Calculated properties

1. NiPd4 in I4/m, tetragonal: DFT-PBEsol volume per atom 14 Å³ per atom
2. (100)-oriented Hf2PtSi2 surface in P4/mbm, tetragonal, d_slab = 6.3 Å: DFT-r2SCAN electron affinity 3.7 eV
3. (110)-oriented GaIrRhZn surface in F-43m, cubic, d_slab = 8.5 Å: DFT (LDA) workfunction 5.2 eV
4. BrClO2Sc2 in Pmm2, orthorhombic, 2D sheet, thickness 1 layer: rVV10 cleavage energy Ecl 0.3 J/m2